Simulation summary

Al3Ir2 [P-3m1], neutral aluminum self-interstitial, 45-atom cell by optB88-vdW -> near-Fermi-level density of states (DOS, window half-width ≈ 0.4 eV) 0.462 states/eV per atom
Ca2HfZrSb4 [P2/m] by r²SCAN -> near-Fermi-level density of states (DOS, window half-width ≈ 0.4 eV) 0.208 states/eV per atom